Computed values

At the HSE06+SOC level, the Si0.5Ge0.5/amorphous Ti0.50(Si,Ge)0.50 interface (sample 1) with B in place of Si at site 1 of layer 4 (neighboring atoms: 2 Ge and 2 Si) shows a segregation energy from the bulk of -0.563 eV and a shift of the electron barrier of 0.909 eV.
According to PET-MAD (a learned potential), O hopping along O-Si⁴⁺-O in amorphous SiO2, model A (around 140: Si-O-Si 174° and 145°) has an energy change in the hop of 0.292 eV and a migration barrier of 1.76 eV.
At the PET-MAD (a learned potential, unrelaxed) level, interstitial Se in the amorphous film of an a-Ti0.50Si0.50/Si contact (site 1, 1 Ti and 7 Si neighbors, wide sample 10) shows a segregation energy from the bulk of 0.946 eV.
According to PET-MAD (a learned potential), O2 on a Cu monolayer on Ni(111) with 1/4 ML of preadsorbed O has a O2 dissociation barrier of 0.00 eV and a O2 dissociative adsorption energy of -1.65 eV.
According to PET-MAD (a learned potential, unrelaxed), the gallium dopant occupying germanium site 4 in atomic plane 1, surrounded by 3 Ti, 2 Ge and 1 Si atoms, in sample 9 of the interface between Si0.5Ge0.5 and amorphous Ti0.50(Si,Ge)0.50 has a segregation energy from the bulk of -0.0179 eV.
At the PET-MAD (a learned potential) level, a Σ5 (310) boundary in molybdenum containing a substitutional sulfur impurity at the expanded site shows a segregation energy per defect of -2.17 eV and an excess volume of 0.990 Å.
According to PET-MAD (a learned potential), a Σ17(223) grain boundary in Cu with Si in hole 1 and Si in hole 3 has a segregation energy per defect of -0.0301 eV, a boundary energy of 0.676 J/m² and an excess volume of 1.02 Å.
At the r2SCAN (VASP, relaxed, arrangements: 3, test path: True) level, boron diffusion via the O–Si⁴⁺–O path around site 10 (∠Si–O–Si = 137° and 121°) in Si(001)/SiO2 interface model B shows an energy change in the hop of 0.920 eV and a migration barrier of 2.69 eV.
At the r2SCAN (VASP, relaxed) level, the Ge-site As impurity in the amorphous overlayer of Ti0.33(Si,Ge)0.67/Si0.5Ge0.5 contact sample #4 (site #5, neighbors Ti ×3, Ge ×2, Si ×1) shows a segregation energy from the bulk of -1.19 eV, a shift of the electron barrier of -0.0624 eV and a volume added by the dopant of -0.636 Å³.
At the PET-MAD (a learned potential) level, oxygen adsorbed on Pt(111) strained by +5% shows a O adsorption energy at 1/4 ML of -2.49 eV, a O adsorption energy from 1/4 to 1/2 ML of -1.92 eV, a O adsorption energy from 1/2 to 1 ML of -1.02 eV and a upright O vibration at 1/4 ML of 377 cm⁻¹.
According to PET-MAD (a learned potential), the Sb hop along Si²⁺-O-Si²⁺ at SiO2/Si(001) (interface model A, across site 14, ∠Si-O-Si = 142°, ε = -1.4%) has a formation energy relative to the atom in crystalline Si of 2.98 eV and a migration barrier of 0.313 eV.
According to the mean of r2SCAN and BEEF-vdW, O/Mg(1 ML)/Pd/Pt(111) (ε = +8.2%) (remark: the structure didn't stay intact) has a O adsorption energy at 1/4 ML of -4.12 eV, a O adsorption energy from 1/4 to 1/2 ML of -3.94 eV, a O adsorption energy from 1/2 to 1 ML of -2.97 eV, a upright O vibration at 1/4 ML of 381 cm⁻¹ and an energy of swapping the top two layers under oxygen of 0.88 eV/atom.